Simulation summary

Mg2ScZn (P4mm); DFT-PBEsol; bulk modulus B_0 51 GPa
MnCu2Ga intermetallic (Fm-3m, no. 225); SevenNet-l3i5 (machine-learned potential); E_f -0.1 eV atom⁻¹